Calculated properties

film of TiAl(101) on Sn-terminated 211 MAX-structured Ti2SnC(0001) by r2SCAN+rVV10 → work of separation 2.74 J m⁻², work of adhesion (lesser of the work of separation and twice the metal surface energy) 2.74 J m⁻², contact angle 70 °, interfacial distance 2.51 Å
I4_1/amd Sn(110) on top of Pnma GeSe(100) by r2SCAN+rVV10 → minimum distance across the interface d_min 3.05 Å, potential step due to the interface dipole 0.05 eV